Simulation summary

According to TASK, ordered Sn$_{0.5}$Ge$_{0.25}$Si$_{0.25}$O$_{2}$ (Cmmm, no. 65) has a reciprocal of the direction-averaged inverse hole effective mass of 1.441 mₑ.
According to r2SCAN meta-GGA, GdGaO$_{3}$ (C2/m, no. 12) (remark: doubtful) has a reciprocal of the direction-averaged inverse hole effective mass of 1.702 mₑ.
According to DFT (PBEsol), In2Ga3P4As (R3m) (remark: doubtful: the gap is so narrow that the bands may be inverted) has a reciprocal of the direction-averaged inverse hole effective mass of 0.141 mₑ.
According to DFT-LDA, Li$_{2}$LaAlO$_{4}$ (I$\bar{4}$2m, no. 121) (remark: doubtful) has a reciprocal of the direction-averaged inverse hole effective mass of 2.439 mₑ.